DFT results

According to DFT (PBEsol), C1 N3 Zr4 (space group R-3m) has a density of 7.22 g/cm³, an energy above competing phases of 12 meV/atom and a states at Fermi level of 0.30 per eV per atom. According to r2SCAN meta-GGA, Ga1 Ge2 Ir2 (space group P-3m1) has a density of 12.44 g/cm³, an energy above competing phases of 152 meV/atom, a cohesive energy of 5.20 eV/atom and a states at Fermi level of 0.30 per eV per atom. According to r2SCAN+rVV10, S4 Ta2 Tl1 (space group P-6m2) has a density of 7.45 g/cm³, an energy above competing phases of -5 meV/atom, a cohesive energy of 5.63 eV/atom and a states at Fermi level of 0.30 per eV per atom. At the r2SCAN meta-GGA level, Cu1 Sb3 Sn2 (space group Cc) shows a density of 5.80 g/cm³, an energy above competing phases of 18 meV/atom, a cohesive energy of 2.98 eV/atom and a states at Fermi level of 0.06 per eV per atom. At the r2SCAN+rVV10 level, Hg3 Te4 Tl2 (space group C2/c) shows a density of 8.72 g/cm³, an energy above competing phases of -18 meV/atom and a cohesive energy of 2.12 eV/atom. At the r2SCAN meta-GGA level, Nb2ReB2 (space group P4/mbm) shows a density of 10.90 g/cm³, an energy above competing phases of -36 meV/atom, a cohesive energy of 7.29 eV/atom and a states at Fermi level of 0.31 per eV per atom. According to r2SCAN meta-GGA, As2 Eu1 Mg2 (space group P-3m1) has a density of 4.80 g/cm³, an energy above competing phases of -131 meV/atom, a cohesive energy of 3.42 eV/atom and a states at Fermi level of 0.09 per eV per atom. At the r2SCAN+rVV10 level, VSe5 (space group Cmcm) shows a density of 5.17 g/cm³, an energy above competing phases of 15 meV/atom, a cohesive energy of 3.49 eV/atom and a states at Fermi level of 0.02 per eV per atom. At the r2SCAN meta-GGA level, Al3 N5 Sr3 (space group P-1) shows a density of 4.26 g/cm³, an energy above competing phases of -3 meV/atom and a cohesive energy of 4.94 eV/atom. According to r2SCAN meta-GGA, SrHo8Cu8Pb7 (space group Fmm2) has a density of 10.30 g/cm³, an energy above competing phases of 231 meV/atom and a states at Fermi level of 0.43 per eV per atom. According to r2SCAN meta-GGA, Ga4 Pd3 Y2 (space group Pbcn) has a density of 8.00 g/cm³, an energy above competing phases of 47 meV/atom, a cohesive energy of 4.35 eV/atom and a states at Fermi level of 0.46 per eV per atom. At the r2SCAN meta-GGA level, Al4 La3 Pt4 (space group Immm) shows a density of 9.60 g/cm³, an energy above competing phases of -23 meV/atom, a cohesive energy of 5.63 eV/atom and a states at Fermi level of 0.43 per eV per atom. At the r2SCAN meta-GGA level, Be1 O3 Zn2 (space group Cmc2₁) shows a density of 5.28 g/cm³, an energy above competing phases of 21 meV/atom and a cohesive energy of 4.61 eV/atom. According to r2SCAN+rVV10, LaSb2 (space group Cmce) has a density of 6.90 g/cm³, an energy above competing phases of -10 meV/atom, a cohesive energy of 4.32 eV/atom and a states at Fermi level of 0.27 per eV per atom. At the r2SCAN+rVV10 level, B1 O3 Y1 (space group Pnma) shows a density of 4.13 g/cm³, an energy above competing phases of 54 meV/atom and a cohesive energy of 7.21 eV/atom. According to r2SCAN meta-GGA, Ba2CaPt3O6 (space group Fmmm) has a density of 8.58 g/cm³, an energy above competing phases of 32 meV/atom and a cohesive energy of 5.18 eV/atom. At the r2SCAN meta-GGA level, beta-PrZnPO (space group R-3m) shows a density of 5.80 g/cm³ and an energy above competing phases of -100 meV/atom. At the r2SCAN meta-GGA level, beta1-NiZn (space group P4/mmm) shows a density of 8.91 g/cm³, an energy above competing phases of -51 meV/atom, a cohesive energy of 3.32 eV/atom and a states at Fermi level of 0.27 per eV per atom. At the r2SCAN meta-GGA level, C₄H₄N₈ (space group P2₁/c) shows a density of 1.62 g/cm³, an energy above competing phases of 457 meV/atom and a cohesive energy of 4.55 eV/atom. According to optB86b-vdW, Sn2O3 (space group R-3) has a density of 5.53 g/cm³ and an energy above competing phases of 49 meV/atom. According to r2SCAN+rVV10, Mg3Hg2S5 (space group I-4m2) has a density of 4.46 g/cm³, an energy above competing phases of 57 meV/atom and a cohesive energy of 3.28 eV/atom. According to r2SCAN meta-GGA, HfVB4 (space group P6/mmm) has a density of 8.55 g/cm³, an energy above competing phases of 41 meV/atom, a cohesive energy of 6.85 eV/atom and a states at Fermi level of 0.30 per eV per atom. At the r2SCAN+rVV10 level, Fe1 P4 Si4 (space group P1) shows a density of 3.41 g/cm³, an energy above competing phases of -38 meV/atom and a cohesive energy of 4.55 eV/atom. According to r2SCAN+U, Mg1 O2 V1 (space group R-3m) has a density of 4.61 g/cm³ and an energy above competing phases of -1 meV/atom.